Calculated properties

| compound | symmetry | case | expt. | method | calculated minimum direct energy gap [eV] |
|---|---|---|---|---|---|
| cadmium oxide (CdO) | #87 | +3.6% uniaxial strain along [100], other dimensions held | unstrained CdO (Fm-3m): smallest direct gap = 2.28 eV | r2SCAN+rVV10 | 0.521 |
| BiSbSTe2 | Cm | +2% uniaxial strain along [010] | - | HSE06+D3(BJ) | 0.689 |
| ordered MgSe0.25Te0.75 | #121 | +1.6% biaxial strain in the (001) plane | - | GW (G0W0 from PBE) | 3.418 |
| Br2HK | #166 | -2.4% uniaxial strain along [1-100] | - | TASK | 7.325 |
| CdI2-type silicon disulfide | - | +0.5% uniaxial strain along [11-20] | - | HSE06+D3(BJ) | 2.863 |
| monoclinic yttrium oxide | #12 | - | Y2O3 (cubic, Ia-3): band gap = 5.6 eV | MGGAC | 5.006 |
| ordered Mg0.75Zn0.25O | #187 | - | - | hybrid DFT (HSE06) | 4.491 |
| B3 beryllium sulfide | - | -1% uniaxial strain along [110] | - | HSE12s | 6.845 |